{"formula": "Ga2Al4AsPSb4", "sg": "P3m1", "case": "-0.8% biaxial strain in the (0001) plane", "xc": "DFT-PBE", "out-of-plane strain normal to (0001) [%]": 0.386}